[PBEsol] MoVS3Te, sheet, +2.4% biaxial strain in its plane: avg. NN distance rNN = 2.422 Å, out-of-plane distance between the outermost atoms = 3.337 Å, minimum first-shell coordination distance d_min of Te = 2.704 Å, longest Te bond length in the first coordination shell = 2.713 Å
[SevenNet-0 (machine-learned potential)] calcium magnesium oxide (space group Fd-3m, No. 227): formation energy = -2.77 eV atom⁻¹
[SevenNet-l3i5 (machine-learned potential)] In3P2Sb (space group I-4m2, No. 119), P = 1.5 GPa: lowest zone-center optical phonon frequency (negative if imaginary) = 49.82 cm-1
[PBEsol] wurtzite cadmium selenide (space group P6_3mc, No. 186), under uniaxial strain of +1% in the [0001] direction: ⟨ε⊥⟩ = -0.320 %
[AM05] Zn2RbBO3F2 (space group R32, No. 155): orientationally averaged effective hole mass (harmonic average) = 1.998 m0
[rev-vdW-DF2] MoWSe4 (space group P-3m1, No. 164): D_calc = 8.010 g cm⁻³, avg. NN distance rNN = 2.543 Å, a = 3.303 Å, lattice parameter c = 26.14 Å, average distance from the Se site to its 3 nearest neighbors = 2.543 Å
[PBE] Mn2Sc3Si3 (space group Cmcm, No. 63): net magnetic moment μ = 0.46 μB per atom
[r2SCAN] In2Co2Sr4O9 (space group Fmmm, No. 69): calculated band gap on the k-point mesh, which may exceed the true gap (0 if below 0.1 eV) = 1.32 eV
[LDA] Al3GaN4 (space group Pm, No. 6): me* = 0.29 m0
[PBEsol] manganese(II) oxide (space group R-3m, No. 166), under uniaxial strain of +2% in the [11-20] direction: orientationally averaged effective hole mass (harmonic average) = 0.696 m0, largest atomic spin magnetic moment = 4.263 μB, strain energy per atom = 1.905 meV atom⁻¹, σ_uniaxial (tensile > 0) = 3.008 GPa [observed: unstrained MnO (NaCl type, rhombohedrally distorted, R-3m): ordered moment 4.7 μB (for Mn)]
[rVV10] Fe3CoNi8 (space group P2/m): net magnetic moment μ = 1.25 μB per atom
[HSE06@PBE] 1T-SnSe2 (space group P-3m1), -2% biaxial strain in the (0001) plane: calculated band-gap energy = 1.00 eV [observed: unstrained SnSe2 (P-3m1): band gap 1.0 eV]
[PBE] Ni5Mn3 (space group Im-3m, No. 229): DOS within ~0.2 eV of EF = 0.822 states/eV per atom, DOS spin polarization near EF = -59.22 %, largest atomic spin magnetic moment = 3.455 μB
[PBE0@PBE] GeSn3S5Se3 (space group Pm, No. 6), +1.6% isotropic strain within the (001) plane: calculated band-gap energy = 1.77 eV
[PET-OMAD-S (machine-learned potential)] Li5Cl4Br (space group I4/mmm, No. 139), P = 16 GPa: lowest zone-center optical phonon frequency (negative if imaginary) = 62.03 cm-1
[PBEsol] PtSnSe4, isolated sheet, +2% in-plane biaxial strain: lowest zone-center optical phonon frequency (negative if imaginary) = 77.15 cm-1
[LAK] NbMoSe4 (space group P-6m2, No. 187), P = 8 GPa: DOS within ~0.2 eV of EF = 0.406 states/eV per atom
[LDA] Al4Se3S (space group P3m1, No. 156) (remark: doubtful: it includes the strain energy of another functional's geometry): formation energy = -0.74 eV atom⁻¹
[HSEsol] zirconium silicate (space group Cmmm, No. 65), P = 12 GPa: calculated smallest direct gap = 3.158 eV
[BLYP] NbVO4 (space group Cmmm): DOS within ~0.2 eV of EF = 0.609 states/eV per atom, DOS spin polarization near EF = 85.43 %, largest atomic spin magnetic moment = 1.629 μB
[SevenNet-l3i5+D3(BJ) (machine-learned potential)] MgHgSeTe (space group R3m, No. 160): lowest zone-center optical phonon frequency (negative if imaginary) = 26.81 cm-1
[LDA] MgHfSb2 (space group R-3m), on the lattice of MgHfBi2: avg. NN distance rNN = 2.940 Å, average distance from the Sb site to its 6 nearest neighbors = 2.962 Å
[PET-OMat-S (machine-learned potential)] RhRu5 (space group C2/m, No. 12), +0.8% isotropic strain within the (001) plane: volume = 14.0 Å^3/atom
[LDA] HfZrNi2Sn2 (space group R3m), -1% uniaxial strain along [0001]: ⟨ε⊥⟩ = 0.276 %